Computed values

ordered K0.5Rb1.5BrClF2 [Amm2] | SG4 (remark: doubtful: it includes the strain energy of another functional's geometry) | energy of mixing from KRb3Cl4F4 and KRb3Br4F4 in the Amm2 structure: -5.079 meV/atom